First-principles data

## IrY3O in #167
SevenNet-0 (machine-learned potential) results
formation energy: -1.47 eV atom⁻¹

## PbMg2SrGe in #107
PET-MAD-S 1.6 (machine-learned potential) results
formation energy: -0.49 eV atom⁻¹

## FeCrB4 in #191
DFT (PBEsol) results
formation energy: -0.26 eV atom⁻¹

## CoAl7MoRu2 in #8
AM05 results
remark: doubtful: it includes the strain energy of another functional's geometry
formation energy: -0.38 eV atom⁻¹

## Pt2NiIrAl6 in P3m1
r2SCAN meta-GGA results
formation energy: -0.92 eV atom⁻¹

## PbTlGeO3F in #187
r2SCAN meta-GGA results
formation energy: -1.40 eV atom⁻¹

## GaAgSe2 in #115
SevenNet-0 (machine-learned potential) results
formation energy: -0.45 eV atom⁻¹
measured: GaAgSe2 (I-42d): formation enthalpy = -239.4 kJ/mol (298 K, EMF)

## CdPb2S2Se in #12
DFT-LDA results
remark: doubtful: it includes the strain energy of another functional's geometry
formation energy: -0.53 eV atom⁻¹

## In5B2P5As2 in #44
MACE-MPA-0 (machine-learned potential) results
formation energy: 0.03 eV atom⁻¹

## Al2HgTe4 in #111
HSE06 hybrid DFT results
formation energy: -0.50 eV atom⁻¹

## ScBi2TiO6 in #146
DFT (PBEsol) results
formation energy: -2.25 eV atom⁻¹

## Ga3Au4La in #123
DFT (PBEsol) results
formation energy: -0.48 eV atom⁻¹

## Ni2GeSi in #129
HSE06 hybrid DFT results
remark: doubtful: it includes the strain energy of another functional's geometry
formation energy: -0.36 eV atom⁻¹

## L10 PdNi
PET-OMat-S (machine-learned potential) results
formation energy: 0.02 eV atom⁻¹

## Ru2V2Ti2ZrHf in #115
DFT-LDA results
remark: doubtful: it includes the strain energy of another functional's geometry
formation energy: -0.21 eV atom⁻¹

## Co2InAg3Cu4 in Amm2
HSE06 hybrid DFT results
remark: doubtful: it includes the strain energy of another functional's geometry
formation energy: 0.03 eV atom⁻¹